First-principles data

Calculations on ordered TiSi0.75Ge0.25 [No. 10] with MACE-MPA-0 (machine-learned potential) (remark: doubtful) yield a lowest optical-branch frequency at the BZ center (negative for an imaginary mode) of -83.54 cm⁻¹.
Calculations on InN (indium nitride) (-0.75% (0001) biaxial strain) with GFN1-xTB (tight binding) yield a lowest optical-branch frequency at the BZ center (negative for an imaginary mode) of 67.88 cm⁻¹.
With SevenNet-l3i5 (machine-learned potential), we obtain for Ta4VC5 [No. 166] a lowest optical-branch frequency at the BZ center (negative for an imaginary mode) of 77.36 cm⁻¹.
Calculations on Ag2S (silver sulfide) [No. 63] with PBEsol yield a lowest optical-branch frequency at the BZ center (negative for an imaginary mode) of 30.04 cm⁻¹.
Calculations on AuGaGeSe4 [No. 82] with PET-OMat-S+D3(BJ) (machine-learned potential) yield a lowest optical-branch frequency at the BZ center (negative for an imaginary mode) of 37.13 cm⁻¹.
Calculations on a sheet of HfSiTe (+2% biaxial strain in its plane) with optB88-vdW yield a lowest optical-branch frequency at the BZ center (negative for an imaginary mode) of 42.55 cm⁻¹.
Calculations on geikielite (magnesium titanate) [No. 148] with rigid-ion Morse (force field) yield a lowest optical-branch frequency at the BZ center (negative for an imaginary mode) of 215.1 cm⁻¹.
Calculations on rutile-type nickel fluoride (+1.6% (001) biaxial strain) with MACE-MPA-0 (machine-learned potential) yield a lowest optical-branch frequency at the BZ center (negative for an imaginary mode) of 72.01 cm⁻¹.
With LDA, we obtain for tetradymite-type Sb2SeTe2 (+2% biaxial strain in (0001), no Poisson relaxation) a lowest optical-branch frequency at the BZ center (negative for an imaginary mode) of 47.64 cm⁻¹.
With PBE, we obtain for ordered Ge0.25Si0.75 [No. 10] a lowest optical-branch frequency at the BZ center (negative for an imaginary mode) of 75.96 cm⁻¹.
With PBEsol, we obtain for ordered Cd0.25Zn0.75O [No. 123] a lowest optical-branch frequency at the BZ center (negative for an imaginary mode) of 75.03 cm⁻¹.
Calculations on TiNbSi2 [No. 47] (uniaxial [010] strain of -3%) with LDA yield a lowest optical-branch frequency at the BZ center (negative for an imaginary mode) of -69.09 cm⁻¹.
With PBE, we obtain for Al3P2As [No. 119] a lowest optical-branch frequency at the BZ center (negative for an imaginary mode) of 106.7 cm⁻¹ and an ε_∞ (isotropic average) of 8.598.
With PET-OMAD-S (machine-learned potential), we obtain for LiIn3As2Se2 [No. 115] a lowest optical-branch frequency at the BZ center (negative for an imaginary mode) of 40.39 cm⁻¹.
Calculations on RuCo4Si10 [No. 139] with PET-OMat-S (machine-learned potential) yield a lowest optical-branch frequency at the BZ center (negative for an imaginary mode) of 88.19 cm⁻¹.
With SevenNet-l3i5 (machine-learned potential), we obtain for Co3Pd2Ge2Si3 [Cmmm] a lowest optical-branch frequency at the BZ center (negative for an imaginary mode) of -112.6 cm⁻¹.